Simulation summary

An Al-site vacancy neighboring a Zn substitutional on Al in wurtzite AlN (charge -1, spin 3/2, about Cs symmetry, nucleus: Al with 4 N at 1.87 to 1.89 Å, 3.75 Å from the atom with the most spin, mean of 2 alike) was studied in HSE06 (remark: the isotropic part lacks core polarization), where its isotropic hyperfine parameter a for ²⁷Al equals -8.86 MHz and its ²⁷Al anisotropic hyperfine constant b (A∥ = a + 2b) equals 0.36 MHz.
Within r2SCAN on HSE06 geometries, an Os substitutional on Al in sapphire (Al2O3) (charge 0, spin 1/2, about C3 symmetry, nucleus: Al with 6 O at 1.85 to 1.99 Å, 3.55 Å from the atom with the most spin, mean of 3 alike) (remark: the isotropic part lacks core polarization) is found to have an isotropic hyperfine parameter a for ²⁷Al of 4.01 MHz and a ²⁷Al anisotropic hyperfine constant b (A∥ = a + 2b) of 0.74 MHz.